Simulation summary

Q: What does r2SCAN meta-GGA give for Na₂PbHgF₈ (space group #10)?
A: The [101]-direction electron mass is 0.65 mₑ, the electron effective mass along b is 1.0 mₑ and the [10−1]-direction electron mass is 1.1 mₑ.

Q: What does r2SCAN+rVV10 give for Ba₆Au₂Zn (space group #69)?
A: The ρλ along the worst axis is 25.2 ×10⁻¹⁶ Ω m².

Task: estimate the r2SCAN meta-GGA result for Tl₂Zn₃RhF₁₂ (space group #12).
Answer: electron DOS effective mass 5.3 mₑ, effective density of states for electrons at T = 300 K 3.1e+20 cm⁻³, energy of the next same-spin conduction band above the lowest conduction band 2.37 eV, energy offset to the CBM of the other spin channel 2.28 eV, hole effective mass 1.5 mₑ and effective hole mass for density of states calculations 3.3 mₑ

Task: estimate the r2SCAN meta-GGA result for In₂Ga₁₇ (space group #166).
Answer: C_abs/V of a small sphere in water (400–700 nm) 3.5 μm²/μm³ and C_abs/V of a small sphere in water (700–1350 nm) 0.91 μm²/μm³